intermetallic Ti₃In (space group P4/mmm, No. 123) was studied in r²SCAN, where its computed Eg equals 0.00 eV. Within r²SCAN, bismuth incorporated on the platinum sublattice (Bi(Pt)) in a sheet of HfSnPtS₆ (hafnium tin platinum sulfide) (on 1 of 4 sublattice sites) is found to have an electron work function of 6.50 eV. The (101̄0) facet of intermetallic La₃NiSn (space group P6₃/mmc, No. 194) (6.4 Å slab) was studied in HSE06 (remark: doubtful), where its average DOS within approximately ±0.2 eV of the Fermi level equals 0.867 states/eV per atom. Within PBEsol, phosphorus incorporated on the tellurium sublattice (P(Te)) in UAsTe (space group P4/nmm, No. 129) (on 1 of 8 sublattice sites) is found to have a unit-cell edge length a of 4.035 Å, a length of lattice vector c of 8.613 Å, an average distance from the dopant site to its 5 nearest neighbors of 2.949 Å and a relative change in mean atomic volume of -2.279 %.